Crystal; Space group; Case; Method; Defect formation energy [eV]
monoclinic HfZr2NbZn8; Cm; neutral Zn on the Zr site (Zn_Zr) (next to 1 Hf, 12 Zn and 3 Zr), 36-atom simulation cell, with respect to the elemental phases; r2SCAN; 0.49